Calculated properties

compound & space group & system & method & result \\
\hline
SrAgCu(11-20) & P-6m2, #187 & film thickness 6.7 Å & PET-OMAD-S (machine-learned potential) & specific surface energy 0.80 J m-2 \\
Mg$_{3}$TaPd$_{4}$ & P4/mmm, #123 & vanadium dopant on a tantalum site, 1-in-4 replacement & SevenNet-0 (machine-learned potential) & substitution energy 0.16 eV \\